Mo(CO)5* dissociation into Mo(CO)4* and CO* on Mo(321) by harmonic transition-state theory on optB88-vdW//rev-vdW-DF2 (remark: the same calculation in rev-vdW-DF2 missed its lab check on barriers; the barrier may be too low, as DFT didn't follow the whole path) -> log10 of the forward rate constant in s⁻¹ at 200 °C 11.6, log10 of the forward rate constant in s⁻¹ at 300 °C 11.9, log10 of the forward rate constant in s⁻¹ at 400 °C 12.0, 300 °C reverse rate constant per site at unit coverages, log10(k/s⁻¹) 2.5
loss of one H atom from adsorbed Ru(C2H5) to the Ru(0001) surface, leaving Ru(C2H4)* and H* by harmonic transition-state theory on RPBE//rev-vdW-DF2 (remark: the barrier may be too low, as DFT didn't follow the whole path) -> log10 of the forward rate constant in s⁻¹ at 200 °C 11.4, log10 of the forward rate constant in s⁻¹ at 300 °C 11.6, log10 of the forward rate constant in s⁻¹ at 400 °C 11.7, 300 °C reverse rate constant per site at unit coverages, log10(k/s⁻¹) 13.1
loss of one O atom from adsorbed CH2CO to the Rh(211) surface, leaving CH2C* and O* by harmonic transition-state theory on r2SCAN+rVV10//rev-vdW-DF2 (remark: the same calculation in rev-vdW-DF2 missed its lab check on barriers; the slab's lower magnetic state isn't used) -> log10 of the forward rate constant in s⁻¹ at 200 °C 6.4, log10 of the forward rate constant in s⁻¹ at 300 °C 7.6, log10 of the forward rate constant in s⁻¹ at 400 °C 8.4, 300 °C reverse rate constant per site at unit coverages, log10(k/s⁻¹) 4.7, log10 of the reactive uptake coefficient per gas-surface collision at T = 300 °C 0.0